Q: What does PBEsol give for Mg2Pd3Sb [#164] (under biaxial strain of +1.2% in the (0001) plane)?
A: The average DOS within approximately ±0.2 eV of the Fermi level is 0.346 states/eV per atom and the half-trace of the in-plane stress tensor (compression negative) is 2.576 GPa.

Q: What does r2SCAN+D3(BJ)-ATM give for Sc3Al3PNO6 [#8]?
A: The average electronic part of the relative permittivity is 5.185 and the static refractive index n(0) averaged over directions is 2.277.

Q: What does optB88-vdW give for β-MoB [Cmcm] (+1% biaxial strain in the (010) plane) (remark: without LO-TO splitting)?
A: The highest optical phonon frequency at Γ is 618 1/cm.

Task: estimate the rev-vdW-DF2 result for Te2Se [#160] (under biaxial strain of +2.4% in the (0001) plane).
Answer: lowest zone-center optical phonon frequency (negative if imaginary) 82.77 1/cm, lattice thermal conductivity at 300 K, averaged over x, y and z 2.088 W/m-K, lattice thermal conductivity κ⊥ (normal to c) at 300 K 2.716 W/m-K, c-axis κ_lat at 300 K 0.833 W/m-K and mean phonon thermal conductivity κph at 300 K, excluding phonon-isotope scattering 2.101 W/m-K